WMo₂ (001) (I4/mmm), 4.7 Å thick film
functional: DFT (LDA)
remark: doubtful: it includes the strain energy of another functional's geometry
surface energy γ: 3.92 J/m^2

HfCoNiSi₂ (I4̄m2), substitutional As impurity at the Si site (As_Si), 1 in every 10 substituted
functional: DFT-PBEsol
electronic DOS in a window of about ±0.4 eV centered on the Fermi energy: 0.620 states/eV per atom
spin polarization around the Fermi energy: -2.10 %
total spin moment per cell: 3.229 μ_B
largest atomic spin magnetic moment: 0.442 μ_B